First-principles data

Ge2SiN4 (P21/m), (010) surface, 7.6 Å film by PBE → electron affinity 5.0 eV
Bi2Sb2SeTe5, neutral Te vacancy (next to 2 Bi and 1 Sb) in a sheet, 20-atom host supercell by WC (remark: doubtful) → electron affinity 4.4 eV